monoclinic BiSO$_{3}$F in P2$_{1}$/m, (110) surface plane, film 7.6 angstroms in thickness
functional: hybrid DFT (HSE06)
computed band gap: 4.61 eV

TbZrSb in I4/mmm, (100) surface, 4.2 Å film
functional: DFT (PBEsol)
mean density of states in a window of roughly ±0.2 eV centred on E$_{F}$: 3.414 states/eV per atom
spin polarisation near the Fermi level: -65.01 %
maximum local spin moment: 5.860 Bohr magnetons

rhombohedral Ta$_{3}$V$_{3}$FeIr in R3
functional: r2SCAN+rVV10
enthalpy of formation: -0.24 eV per atom

monoclinic Ag$_{2}$Al in Cm, neutral vacant Al site (site 1 of 2), 36-atom cell, Al-rich growth conditions
functional: PET-OMat-S (machine-learned potential)
E$_{f}$: 0.83 eV

rhombohedral LaAgSeTe in R$\bar{3}$m, neutral Se interstitial, pure-element reservoirs, 32-atom supercell
functional: DFT (PBEsol)
E$_{f}$: 0.48 eV

HgAlSCl in P3m1, (11-20) surface, 9.1 Å film
functional: hybrid DFT (HSE06)
computed band gap: 2.42 eV

rock-salt barium oxide in Fm$\bar{3}$m
functional: hybrid DFT (HSE06)
computed width of the largest electronic gap close to E$_{F}$: 3.350 eV
computed energy gap between occupied and unoccupied states: 3.350 eV
expt.: band gap 3.9 eV

trigonal InGaAsSb in P3m1, Cd substitutional on In, 1 in every 9 substituted
functional: PET-OMAD-S (machine-learned potential)
substitutional energy: 0.41 eV

tetragonal K$_{2}$PtH$_{4}$ in P4$_{2}$/mnm, (100) surface plane, film 5.6 angstroms in thickness
functional: MS2
EA: 1.36 eV

Ta5NbW6 in Immm, neutral W vacancy (next to 1 Nb and 7 Ta), 24-atom cell
functional: DFT (PBEsol)
mean density of states in a window of roughly ±0.4 eV centred on E$_{F}$: 0.845 states/eV per atom

KZn4P3 in #166, (11-20) slab, film 4.0 angstroms in thickness
functional: DFT (PBEsol)
EA: 2.58 eV

tetragonal iron(III) fluoride in I4$_{1}$/amd, Pb substitutional on Fe, 1 in every 8 substituted
functional: PBEsol+SOC
remark: doubtful: the moment doesn't fit the electron count, so bands are partly filled on this k-mesh
total spin magnetic moment of the cell: 4.123 Bohr magnetons
maximum local spin moment: 4.075 Bohr magnetons
maximum absolute site-resolved orbital moment m$_{orb}$: 0.018 Bohr magnetons

tetragonal Y$_{3}$ZrRh$_{4}$ in P4/mmm, Sr substitutional on Y (14-fold site), 1 in every 12 substituted
functional: PET-OMat-S (machine-learned potential)
substitutional energy: 1.46 eV

orthorhombic MgVO$_{3}$ in Cmcm
functional: DFT (LDA)
maximum local spin moment: 0.958 Bohr magnetons

tetragonal Ti$_{3}$MnFe$_{2}$ in P4/mmm, neutral Mn-on-Fe antisite defect, 24-atom supercell
functional: SOGGA11
mean density of states in a window of roughly ±0.4 eV centred on E$_{F}$: 0.754 states/eV per atom
spin polarisation near the Fermi level: -15.33 %
total spin magnetic moment of the cell: 1.944 Bohr magnetons
maximum local spin moment: 0.478 Bohr magnetons

hexagonal Bi$_{3}$CuGeSe$_{7}$ in P6$_{3}$
functional: DFT (r2SCAN)
cell volume per atom: 26.7 Å3/atom

rhombohedral CoNi$_{2}$Cu in R$\bar{3}$m
functional: r2SCAN+rVV10
enthalpy of formation: 0.02 eV per atom

monoclinic Pt$_{5}$Cu in Pm
functional: TM
mean density of states in a window of roughly ±0.4 eV centred on E$_{F}$: 1.372 states/eV per atom

trigonal HfZr$_{2}$TiSe$_{8}$ in P3m1, In substitutional on Zr (site 1 of 2), 1 in every 8 substituted
functional: r2SCAN+D3(BJ)
substitutional energy: 3.99 eV

monoclinic Zr$_{3}$TiMo$_{2}$N$_{6}$ in C2/m, (110) surface plane, film 8.9 angstroms in thickness
functional: hybrid DFT (HSE06)
computed band gap: 0.00 eV

rhombohedral Ti$_{6}$GaN in R$\bar{3}$, (11$\bar{2}$0) surface plane, film 7.7 angstroms in thickness
functional: DFT (r2SCAN)
WF: 3.70 eV

trigonal GaAlSeS in P3m1, neutral S-on-Se antisite defect, pure-element reservoirs, 36-atom supercell
functional: r2SCAN+D3(BJ)
E$_{f}$: -0.36 eV

cubic TiCo in Pm$\bar{3}$m
functional: PBEsol+DMFT
largest persistent d-electron local moment in the paramagnet: 0.423 Bohr magnetons
maximum equal-time d-shell moment: 1.626 Bohr magnetons

Ca2ScBiO6 in P21/c, Sn substituting for Bi, 1 in 4
functional: DFT (LDA)
remark: doubtful: it includes the strain energy of another functional's geometry
substitutional energy: -1.20 eV